Calculated properties

| Formula | Space group | Case | Functional | Remark | Density of electronic states g(E) within roughly 0.4 eV on either side of the Fermi level [states/eV per atom] |
|---|---|---|---|---|---|
| LaPt3Ga2 | P6/mmm | Al substituting for Ga, 25% Al | DFT (r2SCAN) | doubtful | 0.425 |